DFT results

rock-salt calcium selenide in Fm-3m
functional: r2SCAN+rVV10
magnetic moment per atom: 0.00 μB per atom

Rb2VO3 in Cmcm
functional: r2SCAN+U
remark: the magnetic order is undecided
magnetic moment per atom: 0.17 μB per atom

Cl13MgMn4Na2 in C2/m
functional: r2SCAN+U
magnetic moment per atom: 0.95 μB per atom

K2WTcO6 in P4/mmm
functional: r²SCAN
magnetic moment per atom: 0.00 μB per atom